With rev-vdW-DF2, we obtain for the band of the O-H stretch of hydrogen-bonded OH bonded to Si (the lower in wavenumber of 2 such; one mode per cell) at the reacting site before the step O-H* + O-MoCl4* → (O)2MoCl3* + HCl (earlier: MoCl5 binds at O-H and loses Cl as HCl) on OH-terminated amorphous SiO$_{2}$ (4.1 OH nm⁻²) (computational cell 1.5 nm² in area) (remark: one small patch, and a learned potential made the glass) a mean bond length ⟨r⟩ of the stretching bonds of 0.985 angstrom.